We ran r2SCAN+rVV10 on a loss peak (mostly the O-H stretch of OH bonded to Si) in the infrared difference spectrum (after less before, reacting groups only, field normal to the surface, 20 cm-1 line width) of the step O-SiMe3* + SiCl4 → O-SiCl3* + SiMe3Cl (earlier: SiMe3(NMe2) binds at O-H and loses NMe2 as HNMe2) on (101) surface of α-cristobalite SiO2 with 4.9 Q³ silanols/nm² (cell area 1.6 nm²) (remark: not checked against measurements; the product may have lower forms) and found that its lost infrared intensity, normalised to one cell and quoted for a single line of matching height is 30 km/mol.